Rh (Fm-3m), B step (close-packed, with a triangular microfacet) on the (111) surface, unreconstructed, one layer high, from the vicinal (775) surface with terraces 14.6 Å wide by PBEsol (remark: such dipoles came out smaller than the few measured ones) → step dipole moment per repeat unit (positive when it reduces the work function) 0.193 D
NiAl (Pm-3m), step along [1-10] on the (110) surface, unreconstructed, one layer high, from the vicinal (4 4 -1) surface with terraces 11.4 Å wide, lowest-energy edge termination in PBEsol at midway chemical potentials, whose least coordinated atom is Al with 7 neighbours, with 0.5 more Al atoms per period than the crystal and its terraces would have by LDA on rescaled PBEsol geometries (remark: such dipoles came out smaller than the few measured ones) → step dipole moment per repeat unit (positive when it reduces the work function) 0.233 D
TiN (Fm-3m), type A step edge (close-packed, square-microfaceted) on the nitrogen-terminated (111) face, (223) vicinal model, 12.0 Å terrace width, non-reconstructed one-layer step, energetically preferred edge termination in PBEsol halfway between the chemical potential limits, 3-coordinate N as its lowest-coordinated atom, nitrogen deficiency of 0.33 atoms per edge repeat referenced to crystal and terraces by LDA on rescaled PBEsol geometries (remark: such dipoles came out smaller than the few measured ones) → step dipole moment per repeat unit (positive when it reduces the work function) 0.980 D
CoSi2, A step (close-packed, with a square microfacet) on the (111) surface, fluorite structure, unreconstructed, terrace ending in a whole Si-Co-Si layer, one layer high, from the vicinal (112) surface with terraces 8.7 Å wide, lowest-energy edge termination in PBEsol at midway chemical potentials, whose least coordinated atom is Si with 5 neighbours, with 1 more Si atom per period than the crystal and its terraces would have by PBEsol (remark: such dipoles came out smaller than the few measured ones) → step dipole moment per repeat unit (positive when it reduces the work function) 0.287 D
Mo (Im-3m), step edge parallel to [010] between (100) terraces, non-reconstructed (501) vicinal slab, 1 ML step height, 7.8 Å terrace width by PBEsol (remark: such dipoles came out smaller than the few measured ones) → step dipole moment per repeat unit (positive when it reduces the work function) 0.030 D
Cu (Fm-3m), close-packed A-step edge (square microfacet) on the (111) face, non-reconstructed (112) vicinal slab, 1 ML step height, 5.8 Å terrace width by RPBE on rescaled PBEsol geometries (remark: such dipoles came out smaller than the few measured ones) → step dipole moment per repeat unit (positive when it reduces the work function) 0.105 D
Ir (Fm-3m), close-packed A-step edge (square microfacet) on the (111) face, non-reconstructed (557) vicinal slab, 1 ML step height, 13.3 Å terrace width by PBEsol (remark: such dipoles came out smaller than the few measured ones) → step dipole moment per repeat unit (positive when it reduces the work function) 0.151 D
Al (Fm-3m), close-packed A-step edge (square microfacet) on the (111) face, non-reconstructed (223) vicinal slab, 1 ML step height, 11.5 Å terrace width by LDA on rescaled PBEsol geometries (remark: such dipoles came out smaller than the few measured ones) → step dipole moment per repeat unit (positive when it reduces the work function) -0.063 D
Ru (P63/mmc), open [1-100] step on the (0001) surface, stepped (1 1 -2 14) face without reconstruction, monolayer steps, 9.4 Å terrace width, two alternating step edges averaged by LDA on rescaled PBEsol geometries (remark: such dipoles came out smaller than the few measured ones) → step dipole moment per repeat unit (positive when it reduces the work function) 0.384 D
Ta (Im-3m), step edge parallel to [001] between (110) terraces, non-reconstructed (750) vicinal slab, 1 ML step height, 13.9 Å terrace width by LDA on rescaled PBEsol geometries (remark: such dipoles came out smaller than the few measured ones) → step dipole moment per repeat unit (positive when it reduces the work function) 0.426 D
WSi2, step along [1-10] on the (110) surface, C11b structure, unreconstructed, one layer high, from the vicinal (1 1 -1) surface with terraces 7.8 Å wide, third lowest-energy edge termination in PBEsol at midway chemical potentials, whose least coordinated atom is W with 5 neighbours, with 1 fewer Si atom per period than the crystal and its terraces would have by PBEsol (remark: such dipoles came out smaller than the few measured ones) → step dipole moment per repeat unit (positive when it reduces the work function) 0.392 D
RuAl (Pm-3m), surface step running in the [010] direction on the (100) facet with aluminum termination, unreconstructed, one layer high, from the vicinal (501) surface with terraces 14.9 Å wide, second lowest-energy edge termination in PBEsol at midway chemical potentials, whose least coordinated atom is Al with 8 neighbours, with 0.5 fewer Al atoms per period than the crystal and its terraces would have by LDA on rescaled PBEsol geometries (remark: such dipoles came out smaller than the few measured ones) → step dipole moment per repeat unit (positive when it reduces the work function) -0.645 D
MoSi2, step edge parallel to [1-11] between (110) terraces, C11b structure, unreconstructed, one layer high, from the vicinal (3 2 -1) surface with terraces 9.8 Å wide, lowest-energy edge termination in PBEsol at midway chemical potentials, whose least coordinated atom is Si with 5 neighbours, stoichiometric by RPBE on rescaled PBEsol geometries (remark: such dipoles came out smaller than the few measured ones) → step dipole moment per repeat unit (positive when it reduces the work function) -0.188 D
NiSi2, close-packed A-step edge (square microfacet) on the (111) face, fluorite structure, unreconstructed, Si-Ni-Si trilayer-terminated terraces, single-layer step, vicinal (335) surface, terrace width 12.1 Å, most stable edge termination in PBEsol at mid-range chemical potentials, lowest-coordinated atom 5-fold Si, stoichiometric by LDA on rescaled PBEsol geometries (remark: such dipoles came out smaller than the few measured ones) → step dipole moment per repeat unit (positive when it reduces the work function) -0.352 D
Al3Sc, open step along [11-2] on the (111) surface, L12 structure, unreconstructed, one layer high, from the vicinal (132) surface with terraces 5.8 Å wide, second lowest-energy edge termination in PBEsol at midway chemical potentials, whose least coordinated atom is Al with 6 neighbours, with 0.33 fewer Sc atoms per period than the crystal and its terraces would have by RPBE on rescaled PBEsol geometries (remark: rough, as it depends on the slab's thickness; such dipoles came out smaller than the few measured ones) → step dipole moment per repeat unit (positive when it reduces the work function) -0.084 D
Co (P63/mmc), open step along [1-100] on the (0001) surface, unreconstructed, one layer high, from the vicinal (11-24) surface with terraces 2.5 Å wide, mean of two alternating steps by PBEsol (remark: such dipoles came out smaller than the few measured ones) → step dipole moment per repeat unit (positive when it reduces the work function) 0.248 D